{"compound": "La5Zn4Al (1 0 1) surface", "space_group": "P4/mmm, no. 123", "system": "10.9 Å film", "method": "HSE12", "density of states within about 0.2 eV of the Fermi level [states/eV per atom]": 0.601}
{"compound": "Mg2LaZn2Sn2 (11-20) surface", "space_group": "R-3m, no. 166", "system": "7.0 Å film", "method": "HSE06 hybrid DFT", "density of states within about 0.2 eV of the Fermi level [states/eV per atom]": 0.302}
{"compound": "TaMoS3Se", "space_group": "Pmc21, no. 26", "system": "two-dimensional crystal, 1 layer", "method": "r2SCAN+D3(BJ)", "density of states within about 0.2 eV of the Fermi level [states/eV per atom]": 0.369}
{"compound": "BaNiGe2 (11-20) surface", "space_group": "R-3m, no. 166", "system": "8.1 Å film", "method": "HSEsol+SOC", "density of states within about 0.2 eV of the Fermi level [states/eV per atom]": 0.434}
{"compound": "SrIrZn2 (11-20) surface", "space_group": "R-3m, no. 166", "system": "8.6 Å film", "method": "r2SCAN meta-GGA", "density of states within about 0.2 eV of the Fermi level [states/eV per atom]": 0.375}
{"compound": "MgZrPdCu", "space_group": "F-43m", "system": "(110) surface, 13.6 Å film", "method": "r2SCAN meta-GGA", "density of states within about 0.2 eV of the Fermi level [states/eV per atom]": 0.717}
{"compound": "Fe2NiAs", "space_group": "I4/mmm", "system": "(100) surface, 7.0 Å film", "method": "GGA-PBEsol", "density of states within about 0.2 eV of the Fermi level [states/eV per atom]": 0.720, "largest spin moment on one atom [μB]": 2.535}
{"compound": "HfPdCu (1 1 0) surface", "space_group": "P4/mmm, no. 123", "system": "4.7 Å film", "method": "r2SCAN+SOC", "density of states within about 0.2 eV of the Fermi level [states/eV per atom]": 0.668}
{"compound": "Y8IrZn2", "space_group": "C2/m", "system": "(110) surface, 9.6 Å film", "method": "GGA-PBEsol", "density of states within about 0.2 eV of the Fermi level [states/eV per atom]": 1.221}
{"compound": "Y2RhGa3", "system": "(10-10) surface slab, about 14 Å thick (on the ordered crystal's own axes), with Al for the outermost Ga", "method": "HSEsol", "density of states within about 0.2 eV of the Fermi level [states/eV per atom]": 0.348}
{"compound": "La3Ni3Ge2", "system": "(001) surface slab, about 8 Å thick (on the ordered crystal's own axes), with Y for the outermost La", "method": "r2SCAN meta-GGA", "density of states within about 0.2 eV of the Fermi level [states/eV per atom]": 1.081}
{"compound": "PdCu5 (1 0 0) surface", "space_group": "Cmmm, no. 65", "system": "3.7 Å film", "method": "r2SCAN+SOC", "density of states within about 0.2 eV of the Fermi level [states/eV per atom]": 0.305}
{"compound": "Ru3RhCo3", "space_group": "R3m", "system": "(11-20) surface, 5.2 Å film", "method": "GGA-PBEsol", "density of states within about 0.2 eV of the Fermi level [states/eV per atom]": 1.544, "spin polarisation near the Fermi level [%]": -3.93, "largest spin moment on one atom [μB]": 1.766}
{"compound": "IrRh2Ni2Al5", "space_group": "P4/mmm", "method": "SG4", "density of states within about 0.2 eV of the Fermi level [states/eV per atom]": 0.425}
{"compound": "CrTaC2 (1 1 0) surface", "space_group": "P4/mmm, no. 123", "system": "10.8 Å film", "method": "HISS", "density of states within about 0.2 eV of the Fermi level [states/eV per atom]": 0.148, "spin polarisation near the Fermi level [%]": 35.07, "largest spin moment on one atom [μB]": 2.595}
{"compound": "MgV5Ru6", "system": "(001) film, about 13 Å thick ({110} on the underlying cubic axes), with Os for the outermost Ru", "method": "GGA-PBEsol", "density of states within about 0.2 eV of the Fermi level [states/eV per atom]": 0.823}